Calculations on CdSc2SnO6 (space group R3) (on the lattice of MgSc2SnO6) with DFT (PBEsol) yield a Debye temperature (elastic) of 488.1 K.

With GFN1-xTB (tight binding), we obtain for Ge2Sn (space group C222_1) (remark: doubtful: it relaxed to a cell whose proportions differ from the given one's by over 8%) a Debye temperature (elastic) of 230.5 K.